Computed values

## Ba2Pt4BiSb3 (space group P-4m2)
HSE06 hybrid DFT results
calculated Eg (with SOC): 0.00 eV

## CuGa2Ir2MgTi2 (space group P-4m2, tetragonal)
r2SCAN meta-GGA results
calculated Eg (with SOC): 0.00 eV

## Ca5Sn4 (space group Pnma)
r2SCAN meta-GGA results
calculated Eg (with SOC): 0.00 eV

## Ag2AuF6 (space group C2/c)
r2SCAN meta-GGA results
calculated Eg (with SOC): 0.00 eV

## IrVZr (space group Imma, orthorhombic)
r2SCAN meta-GGA results
calculated Eg (with SOC): 0.00 eV

## Ga5SnZn2 (space group Immm, orthorhombic)
r2SCAN meta-GGA results
calculated Eg (with SOC): 0.00 eV

## CrRu2Sb (space group Fm-3m, cubic)
r2SCAN meta-GGA results
calculated Eg (with SOC): 0.00 eV

## Ta14TiW (space group Cmmm, orthorhombic)
r2SCAN meta-GGA results
calculated Eg (with SOC): 0.00 eV

## CaHfRh4Si4 (space group P4/mmm, tetragonal)
r2SCAN meta-GGA results
calculated Eg (with SOC): 0.00 eV

## Fe5RhIr2 (space group I4/mmm)
r2SCAN meta-GGA results
calculated Eg (with SOC): 0.00 eV

## SeSnTe2 (space group Cmcm, orthorhombic)
HSE06 hybrid DFT results
calculated Eg (with SOC): 0.00 eV

## CaSn2SrZn2 (space group P-3m1, trigonal)
r2SCAN meta-GGA results
calculated Eg (with SOC): 0.00 eV